## orthorhombic KAsO2 (potassium arsenite) (space group Pbcm)
GW (G₀W₀@r²SCAN) results
calculated bandgap: 6.42 eV

## LiCuZn6 (space group Pmm2)
DFT (r2SCAN) results
calculated bandgap: 0.00 eV

## monoclinic F4MnZn (space group Cc)
hybrid DFT (HSE06) results
calculated bandgap: 4.61 eV

## monoclinic Bi2Cl8Mn (space group C2/m)
hybrid DFT (HSE06) results
calculated bandgap: 3.47 eV

## tetragonal AuPd4Pt4 (space group I4/mmm)
DFT (r2SCAN) results
calculated bandgap: 0.00 eV

## Am2ReO5 (space group I4/m)
hybrid DFT (HSE06) results
calculated bandgap: 1.78 eV

## orthorhombic As3Ba3In (space group Pnma)
hybrid DFT (HSE06) results
calculated bandgap: 1.05 eV

## orthorhombic ordered Ga0.5Al0.5PS4 (space group P222)
hybrid DFT (HSE06) results
calculated bandgap: 3.71 eV

## monoclinic As3Ba5O12S (space group P21/m)
hybrid DFT (HSE06) results
calculated bandgap: 1.45 eV

## trigonal F3FrK2 (space group P-3m1)
hybrid DFT (HSE06) results
calculated bandgap: 7.12 eV

## monoclinic CuPt6Rh2 (space group C2/m)
DFT (r2SCAN) results
calculated bandgap: 0.00 eV

## monoclinic Al10O19Si2 (space group Pm)
GW (G₀W₀@r²SCAN) results
calculated bandgap: 7.56 eV